Computed values

| formula | system | theory | remark | activation barrier from the separately adsorbed reactants [eV] |
|---|---|---|---|---|
| the reaction Si2H6* + F* → SiH3SiH2* + HF* on Mo(321) precovered with 10.8 F per nm² | 1.11 nm² cell | rev-vdW-DF2 | this method missed its lab check on clean surfaces' barriers; an adsorbate has partly split; an adsorbed state may be short-lived; it may split as it lands; the barrier may be far too high, as the path may not begin at the reactant's lowest pose | 2.36 |